Calculated properties

We ran r²SCAN on vanadium aluminium carbide MAX phase and found that its root-mean-square Fermi velocity is 0.34 ×10⁶ m/s, its Allen–Dynes logarithmically averaged phonon energy is 33 meV, its Allen–Dynes root-mean-square phonon frequency ω2 is 43 meV, its Eliashberg function moment 2∫ω α²F(ω) dω is 640 meV², its λ-weighted median phonon energy is 32 meV and its phonon cutoff energy is 90 meV.

When n-type carriers in C2H18N8O8P2 (space group #2) is calculated with r²SCAN + SOC, the 600 K Seebeck coefficient when doped to 1e+18 carriers per cubic centimeter is -610 μV/K, the 600 K Seebeck coefficient when doped to 1e+19 carriers per cubic centimeter is -413 μV/K, the 600 K Seebeck coefficient when doped to 1e+20 carriers per cubic centimeter is -230 μV/K and the 600 K Seebeck coefficient when doped to 1e+21 carriers per cubic centimeter is -99 μV/K.